r²SCAN predicts that the (112) surface of CdGa6GeAs8 (Imm2) has a surface energy per unit area of 0.64 J m-2.